With HISS, we obtain for the intermetallic SrAu4ZnIn (100) surface (I-4m2) (7.1 Å thick) (remark: doubtful) a near-Fermi-level density of states (DOS, window half-width ≈ 0.2 eV) of 0.288 states/eV per atom.

With SevenNet-l3i5 (machine-learned potential), we obtain for Ca2Ag2SeTeF2 (P4mm) an atomic volume of 20.2 Å³/atom.

Calculations on a neutral P-on-Ag antisite defect in Ca2AgZn2P3 (calcium silver zinc phosphide) (P6_3/mmc) (48-site supercell) with r2SCAN+rVV10 yield a calculated highest occupied to lowest unoccupied eigenvalue gap of 0.000 eV.

With DFT-PBEsol, we obtain for the Ti2WSiC4 (11-20) surface (P3m1) (8.1 Å thick) (remark: doubtful: the cell isn't fully relaxed) a work function Φ of 4.15 eV.